Computed values

crystal  space group  case  theory  remark  result
RhMnLiO4  Imma  -  PBE+U  -  volume per atom 10.7 Å3/atom
CdK2F2Br2  P4/mmm  -  r²SCAN+rVV10  -  hole effective mass mh* harmonically averaged over directions 0.953 mₑ
Ba4OBr6  P63mc  under uniaxial strain of -0.75% in the [0001] direction  PET-OMat-S (machine-learned potential)  -  strain energy 0.165 meV/atom; longitudinal stress in uniaxial tension (+) or compression (−) -0.201 GPa
Sn2CGe  P-4m2  -  PET-OMAD-S (machine-learned potential)  -  lowest zone-center optical phonon frequency (negative if imaginary) 81.17 cm-1
Co2RhTa  P4/mmm  +1.5% (100) biaxial strain  DFT (PBEsol)  -  lowest zone-center optical phonon frequency (negative if imaginary) 129.1 cm-1
Si7C  C2/m  +2.25% (001) biaxial strain  DFT (PBEsol)  -  density of states within about 0.4 eV of the Fermi energy 0.104 states/eV per atom; strain energy 11.76 meV/atom; average in-plane stress (tensile positive) 4.738 GPa
ZnSnPAs  R3m  -  DFT (PBE)  -  ΔHf -0.13 eV atom⁻¹
ordered Ge0.75Si0.25  P63mc  +4.5% [0001]/[1-100] shear strain  PBE0  -  calculated energy gap 1.25 eV
cubic perovskite ZrPbO3  -  -  mBJ  -  calculated energy gap 3.44 eV
Pd2CoRuSi8  P2/m  -  DFT (LDA)  -  mean distance d_avg of the 8 nearest atoms from the Pd site 2.461 Å
Ba2LaTaO6  C2/m  +2% biaxial strain in the (001) plane  RPBE  -  hole effective mass mh* harmonically averaged over directions 2.117 mₑ
SnSb  P4/mmm  -  DFT (PBE)  doubtful  ⟨vF⟩ 11.35 10⁵ m/s